* BaZnTiF$_7$ [No. 14]: r²SCAN+U magnetic moment 0.10 μB/atom
* Sc4FeSb [C2/c]: r2SCAN magnetic moment 0.14 μB/atom